Task: estimate the GGA-PBE result for KLaWO4 (I4mm).
Answer: crystal density 7.059 g/cm3, nearest-neighbor distance averaged over all atoms 2.124 Å, unit-cell edge length a 3.957 Å, unit cell dimension c 12.80 Å and average distance from the W site to its 6 nearest neighbors 2.019 Å

Task: estimate the GGA-PBEsol result for cubic potassium metaniobate (+1.5% biaxial strain in the (001) plane).
Answer: crystal density 4.610 g/cm3, nearest-neighbor distance averaged over all atoms 2.168 Å, shortest K–neighbor distance in the first coordination shell 2.831 Å, d_max from K to its first coordination shell 2.860 Å and strain along the (001) plane normal -0.525 %
Experiment gives unstrained KNbO3 (cubic perovskite, Pm-3m) a density of 4.634 g/cm³ (calculated from crystal structure).

Task: estimate the GGA-PBE result for TaSiC2 (P3m1).
Answer: crystal density 7.796 g/cm3, nearest-neighbor distance averaged over all atoms 1.970 Å, unit-cell edge length a 3.240 Å, unit cell dimension c 16.38 Å and average distance from the Ta site to its 4 nearest neighbors 2.070 Å

Q: What does GGA-PBEsol give for NiCd4 (Im-3m)?
A: The crystal density is 7.909 g/cm3, the nearest-neighbor distance averaged over all atoms is 2.588 Å, the unit-cell edge length a is 5.976 Å and the average distance from the Cd site to its 2 nearest neighbors is 2.588 Å.

Task: estimate the GGA-PBEsol result for CoNiGe2 (Pmn21).
Answer: crystal density 8.466 g/cm3, nearest-neighbor distance averaged over all atoms 2.312 Å, unit-cell edge length a 3.336 Å, lattice parameter b 5.275 Å, unit cell dimension c 5.861 Å and average distance from the Ge site to its 8 nearest neighbors 2.487 Å

Task: estimate the GGA-PBE result for strontium tin oxide (SrSnO3) (P4/mbm).
Answer: crystal density 6.170 g/cm3, nearest-neighbor distance averaged over all atoms 2.185 Å, unit-cell edge length a 5.733 Å, unit cell dimension c 4.166 Å and min. NN distance for Sn 2.072 Å
Experiment gives SrSnO3 (orthorhombic, Pnma) a density of 6.56 g/cm³ (powder, X-ray density).

Q: What does GGA-PBEsol give for wurtzite mercury(II) telluride (P63mc)?
A: The crystal density is 7.829 g/cm3, the nearest-neighbor distance averaged over all atoms is 2.826 Å, the unit-cell edge length a is 4.610 Å, the unit cell dimension c is 7.564 Å and the average distance from the Hg site to its 4 nearest neighbors is 2.828 Å.
When HgTe (F-43m) is measured, the density is 8.079 g/cm³ (single crystal, 290 K).

Q: What does GGA-PBEsol give for YInAlN3 (Amm2)?
A: The crystal density is 6.131 g/cm3, the nearest-neighbor distance averaged over all atoms is 2.141 Å, the unit-cell edge length a is 4.530 Å, the lattice parameter b is 4.575 Å, the unit cell dimension c is 14.26 Å and the average distance from the In site to the atoms in its nearest-neighbour shell is 2.315 Å.

Q: What does r²SCAN give for zinc-blende magnesium selenide (F-43m)?
A: The crystal density is 3.275 g/cm3, the nearest-neighbor distance averaged over all atoms is 2.572 Å, the unit-cell edge length a is 5.939 Å and the min. NN distance for Mg is 2.572 Å.
In experiments on MgSe (rock salt, Fm-3m), the density is 4.2 g/cm³.

Task: estimate the GGA-PBE result for AuAgPb2 (Fm-3m).
Answer: crystal density 12.18 g/cm3, nearest-neighbor distance averaged over all atoms 3.170 Å, unit-cell edge length a 7.320 Å and average distance from the Pb site to its 8 nearest neighbors 3.170 Å

Task: estimate the GGA-PBEsol result for Ni3Zn3GaAs (Amm2).
Answer: crystal density 8.482 g/cm3, nearest-neighbor distance averaged over all atoms 2.509 Å, unit-cell edge length a 4.234 Å, lattice parameter b 5.343 Å, unit cell dimension c 8.947 Å and average distance from the As site to its 12 nearest neighbors 2.623 Å

Task: estimate the GGA-PBEsol result for zirconium nitride fluoride (ZrNF) (P42/mmc).
Answer: crystal density 6.061 g/cm3 and nearest-neighbor distance averaged over all atoms 2.228 Å

Q: What does GGA-PBEsol give for CsCl-type MgY?
A: The crystal density is 3.541 g/cm3, the nearest-neighbor distance averaged over all atoms is 3.255 Å, the unit-cell edge length a is 3.758 Å and the average distance from the Y site to its 8 nearest neighbors is 3.255 Å.
Experimentally, it has a = 3.76 Å (CsCl type).

Task: estimate the LDA result for SiC (Imm2).
Answer: crystal density 3.188 g/cm3, nearest-neighbor distance averaged over all atoms 1.796 Å, unit-cell edge length a 2.873 Å, lattice parameter b 3.109 Å, unit cell dimension c 14.03 Å and average distance from the C site to its 4 nearest neighbors 1.807 Å
Measurements on SiC (hexagonal, P63mc) find a density of 3.2 g/cm³ (300 K).

Task: estimate the r²SCAN result for Ga6O (R-3m).
Answer: crystal density 5.032 g/cm3, nearest-neighbor distance averaged over all atoms 2.104 Å, unit-cell edge length a 7.350 Å, unit cell dimension c 18.38 Å and average distance from the Ga site to the atoms in its nearest-neighbour shell 2.480 Å

Q: What does r²SCAN give for Ti2ZrMoSi4 (C2/m)?
A: The crystal density is 5.189 g/cm3, the nearest-neighbor distance averaged over all atoms is 2.517 Å, the unit-cell edge length a is 14.14 Å, the lattice parameter b is 3.605 Å, the unit cell dimension c is 4.973 Å and the lattice angle β of the conventional cell is 93.29 degrees.

Q: What does GGA-PBEsol give for Zn2Re2O7 (Fd-3m)?
A: The crystal density is 8.040 g/cm3, the nearest-neighbor distance averaged over all atoms is 1.990 Å, the unit-cell edge length a is 10.05 Å and the average distance from the Zn site to its 2 nearest neighbors is 2.177 Å.

Task: estimate the GGA-PBE result for A15 vanadium-gallium (Pm-3n) (+0.75% uniaxial strain along [001]).
Answer: crystal density 6.722 g/cm3, nearest-neighbor distance averaged over all atoms 2.455 Å, shortest V–neighbor distance in the first coordination shell 2.368 Å, d_max from V to its first coordination shell 2.952 Å and average transverse strain -0.257 %
In the lab, unstrained V3Ga (A15 (Cr3Si type), Pm-3n) shows a density of 6.6 g/cm³.

Task: estimate the PBE+D3(BJ) result for Ag4C2N3F3 (P-62m).
Answer: crystal density 5.004 g/cm3, nearest-neighbor distance averaged over all atoms 1.672 Å, unit-cell edge length a 5.090 Å and average distance from the Ag site to its 3 nearest neighbors 2.360 Å

Task: estimate the GGA-PBE result for RuPtNiSi6 (P3m1).
Answer: crystal density 6.443 g/cm3, nearest-neighbor distance averaged over all atoms 2.401 Å, unit-cell edge length a 3.966 Å, unit cell dimension c 9.903 Å and average distance from the Pt site to its 8 nearest neighbors 2.502 Å

Task: estimate the GGA-PBE result for In3AlN4 (Pmm2).
Answer: crystal density 6.093 g/cm3, nearest-neighbor distance averaged over all atoms 2.044 Å, unit-cell edge length a 3.437 Å, lattice parameter b 6.941 Å, unit cell dimension c 4.884 Å and average distance from the N site to its 4 nearest neighbors 2.120 Å

Task: estimate the GGA-PBEsol result for Cs2WTlF6 (Fm-3m).
Answer: crystal density 6.208 g/cm3, nearest-neighbor distance averaged over all atoms 2.352 Å, unit-cell edge length a 9.366 Å and average distance from the Cs site to its 12 nearest neighbors 3.326 Å

Q: What does GGA-PBE give for RbO3Cl (R3m) (+1.6% uniaxial strain along [1-100])?
A: The crystal density is 2.872 g/cm3, the nearest-neighbor distance averaged over all atoms is 1.821 Å, the shortest Rb–neighbor distance in the first coordination shell is 3.064 Å, the d_max from Rb to its first coordination shell is 3.201 Å and the average transverse strain is -0.902 %.
In experiments on unstrained RbO3Cl (hexagonal, R3m), the density is 3.19 g/cm³.

Q: What does LDA give for cuprite-type disilver oxide (Pn-3m)?
A: The crystal density is 7.720 g/cm3, the nearest-neighbor distance averaged over all atoms is 2.008 Å, the unit-cell edge length a is 4.637 Å and the average distance from the Ag site to its 2 nearest neighbors is 2.008 Å.
As measured, Ag2O (Pn-3m) has a density of 7.22 g/cm³ (cubic, 298 K) and a = 4.73 Å (cuprite type).